Calculated properties

pristine surface of amorphous InGaZnO₄, Zn atom (in CH3Zn; bonded to C, and to 2 O of the surface) of reacted ZnMe2 (split into CH3Zn (on O) and CH3 (on In)), adsorbed at an areal density of 0.86/nm²; HSE06 ΔSCF on r2SCAN+rVV10 geometries (remark: not checked against measurements; one small patch, and a learned potential made the glass; other products may be lower); core-level Zn 2p3/2 binding-energy shift (relative to Zn bonded to 2 C in gaseous ZnMe2): -1.31 eV